DFT results

We ran GGA-PBEsol on CsNa5As2 [P3m1] and found that its reflectance at 589 nm is 32.95 %, its refractive index at 589 nm is 2.904, its extinction coefficient at 589 nm is 1.444, its refractive index at 193 nm is 0.744 and its extinction coefficient at 193 nm is 1.202.
When cubic Rh2NiS4 [#227] is calculated with r²SCAN, the reflectance at 589 nm is 45.36 %, the refractive index at 589 nm is 3.837, the extinction coefficient at 589 nm is 2.166, the refractive index at 193 nm is 1.738 and the extinction coefficient at 193 nm is 1.545.
We ran SCAN on tetragonal GaAu3Sr [#129] and found that its reflectance at 589 nm is 58.64 %, its refractive index at 589 nm is 2.261, its extinction coefficient at 589 nm is 3.351, its refractive index at 193 nm is 1.273 and its extinction coefficient at 193 nm is 1.430.
We ran GGA-PBEsol on Cu4In4Se7S [Imm2] and found that its reflectance at 589 nm is 28.87 %, its refractive index at 589 nm is 2.939, its extinction coefficient at 589 nm is 1.006, its refractive index at 193 nm is 1.923 and its extinction coefficient at 193 nm is 1.859.
We ran OFR2 on triclinic In2B2As3Sb [#1] and found that its reflectance at 589 nm is 41.54 %, its refractive index at 589 nm is 4.274, its extinction coefficient at 589 nm is 1.194, its refractive index at 193 nm is 1.140 and its extinction coefficient at 193 nm is 2.507.
When Pt substituting for Ge in GeS2 [P42/nmc] (1 in 8) is calculated with rev-vdW-DF2, the reflectance at 589 nm is 27.33 %, the refractive index at 589 nm is 2.878, the extinction coefficient at 589 nm is 0.896 and the refractive index at 193 nm is 1.922.
We ran r²SCAN on orthorhombic AlGa2NiRu2Ti2Hf [#38] and found that its reflectance at 589 nm is 55.96 %, its refractive index at 589 nm is 3.897, its extinction coefficient at 589 nm is 3.379, its refractive index at 193 nm is 1.343 and its extinction coefficient at 193 nm is 2.168.
We ran mBEEF on cubic ordered SrTa0.5Nb0.5O3 [#225] and found that its reflectance at 589 nm is 57.87 %, its refractive index at 589 nm is 0.268, its extinction coefficient at 589 nm is 0.968, its refractive index at 193 nm is 2.472 and its extinction coefficient at 193 nm is 0.953.
When antimony replacing mercury (Sb_Hg) in zinc-blende HgTe (25% Sb) is calculated with r²SCAN, the reflectance at 589 nm is 39.63 % and the extinction coefficient at 193 nm is 1.757.
When cubic ordered W0.25Mo0.75 [#225] is calculated with DFT-LDA, the reflectance at 589 nm is 57.78 %, the refractive index at 589 nm is 4.394, the extinction coefficient at 589 nm is 3.541, the refractive index at 193 nm is 0.817 and the extinction coefficient at 193 nm is 3.055.
When monoclinic HgZnCd4S6 [#8] is calculated with r²SCAN (remark: doubtful: the k-mesh, or the interpolation on it, may be too coarse), the reflectance at 589 nm is 19.74 % and the refractive index at 589 nm is 2.574.
We ran TM on hexagonal GaTi3Zr3Sb2 [#189] and found that its reflectance at 589 nm is 46.16 %, its refractive index at 589 nm is 2.797, its extinction coefficient at 589 nm is 2.523, its refractive index at 193 nm is 2.092 and its extinction coefficient at 193 nm is 2.513.
When orthorhombic HfMgN2 [#43] is calculated with HSE06+BSE, the reflectance at 589 nm is 17.67 % and the refractive index at 589 nm is 2.450.
When tetragonal FeGe2 [#136] is calculated with GGA-PBEsol, the reflectance at 589 nm is 44.11 %, the refractive index at 589 nm is 4.537, the refractive index at 193 nm is 1.157 and the extinction coefficient at 193 nm is 2.603.
We ran r²SCAN on rhombohedral Al6Cu [#148] and found that its reflectance at 589 nm is 79.52 %, its refractive index at 589 nm is 2.379, its extinction coefficient at 589 nm is 5.919, its refractive index at 193 nm is 0.340 and its extinction coefficient at 193 nm is 2.319.
We ran r²SCAN on rhombohedral TcRbF6 [#166] and found that its reflectance at 589 nm is 7.233 %, its refractive index at 589 nm is 1.736, its extinction coefficient at 589 nm is 0.001, its refractive index at 193 nm is 1.357 and its extinction coefficient at 193 nm is 0.004.
When orthorhombic NbMg2Sb3 [#63] is calculated with r²SCAN, the reflectance at 589 nm is 51.12 %, the extinction coefficient at 589 nm is 2.923, the refractive index at 193 nm is 1.232 and the extinction coefficient at 193 nm is 2.211.
When ZnSe [Fm-3m] is calculated with optB88-vdW, the reflectance at 589 nm is 34.91 %, the refractive index at 589 nm is 3.845, the extinction coefficient at 589 nm is 0.397, the refractive index at 193 nm is 1.017 and the extinction coefficient at 193 nm is 2.131. In the lab, ZnSe (F-43m) shows a refractive index of 2.66 (wavelength given as 500-600 nm).
We ran GGA-PBEsol on WPd4 [I4/m] and found that its reflectance at 589 nm is 66.95 %, its extinction coefficient at 589 nm is 4.950, its refractive index at 193 nm is 0.922 and its extinction coefficient at 193 nm is 2.042.
We ran GGA-PBEsol on cubic Ga2Ni3MnV2 [#224] and found that its reflectance at 589 nm is 55.97 %, its refractive index at 589 nm is 4.413, its extinction coefficient at 589 nm is 3.285, its refractive index at 193 nm is 1.634 and its extinction coefficient at 193 nm is 1.911.
We ran HSE on monoclinic SnSrBa3S5 [#8] (remark: doubtful) and found that its reflectance at 589 nm is 25.25 %, its refractive index at 589 nm is 3.019 and its extinction coefficient at 589 nm is 0.045.
When monoclinic Mo3TiGe8 [#6] is calculated with r²SCAN, the reflectance at 589 nm is 46.98 %, the refractive index at 589 nm is 4.696, the extinction coefficient at 589 nm is 1.727, the refractive index at 193 nm is 1.626 and the extinction coefficient at 193 nm is 3.254.
When monoclinic Sn3Si2C [#8] is calculated with r²SCAN, the reflectance at 589 nm is 62.64 %, the refractive index at 589 nm is 3.354, the extinction coefficient at 589 nm is 4.118, the refractive index at 193 nm is 0.946 and the extinction coefficient at 193 nm is 2.099.
We ran rev-vdW-DF2 on rhombohedral SnSbSe3 [#148] and found that its reflectance at 589 nm is 45.77 %, its refractive index at 589 nm is 4.248, its extinction coefficient at 589 nm is 1.948, its refractive index at 193 nm is 1.216 and its extinction coefficient at 193 nm is 2.169.